Calculated properties

When an In atom (bonded to 5 O; 3.32 Å from the defect) at an O vacancy holding two H (charge 0; as two H on metals; the missing O was bonded to 2 In and 1 Ga; nearest metals In at 1.8 Å, Ga at 2.1 Å, In at 2.4 Å, Ga at 3.1 Å and Zn at 3.4 Å) in a-In–Ga–Zn–O with cation ratio In:Ga:Zn = 3:1:2 is calculated with HSE06 on r2SCAN geometries (remark: such values missed their lab check, which had only other elements; a learned potential made the glass; includes a lasting rearrangement of the glass), the quadrupole coupling constant C_Q of ¹¹⁵In is -127 MHz.
When interstitial H in Cu2O (Pn-3m) (charge +1, atom: O with 1 H at 0.99 Å and 3 Cu at 1.89 to 1.90 Å, 1.0 Å from the defect) is calculated with PBEsol ΔSCF on r2SCAN geometries (remark: such values missed their lab check; r2SCAN's shift here is over 100% off that measured for like bonds), the ΔBE(O 1s) vs. defect-free bulk is 1.75 eV.